Formula & System & Theory & Remark & Result \\
\hline
AlCl₃ on clean monoclinic HfO₂(001) & molecular adsorption, coverage 0.95 nm⁻² & r2SCAN+rVV10 & the surface is metastable, as it has a lower form; at best metastable, as a reacted form is lower in r2SCAN+rVV10 & net QTAIM charge of the adsorbate 0.20 e; ΔE_vac on adsorption 0.88 eV \\
CCHCHCHC(C)CHC adsorbed on Ru(10-11) & - & rev-vdW-DF2 & - & net atoms-in-molecules (AIM) charge of the adsorbate -1.80 e; change in work function due to adsorption of one adsorbate per 0.93 nm² -0.75 eV; upper end of the adsorbate's harmonic vibrational spectrum 3049 cm-1 \\